DFT results

r²SCAN+D3(BJ) gives CrB-type CaSi(001) (3.9 Å thick film) (remark: doubtful: it includes the strain energy of another functional's geometry) a surface energy per unit area of 1.04 J/m².
DFT-LDA gives MnP-type NiSi(001) (8.3 Å thick film) (remark: doubtful: it includes the strain energy of another functional's geometry) a surface energy per unit area of 2.25 J/m².
GGA-PBEsol predicts that SnCdP2 chalcopyrite(110) (8.3 Å thick film) has a surface energy per unit area of 0.67 J/m².
PET-OMat-S (machine-learned potential) predicts that CuPt-ordered Ga0.5Al0.5As(11-20) (16.0 Å thick film) has a surface energy per unit area of 0.63 J/m².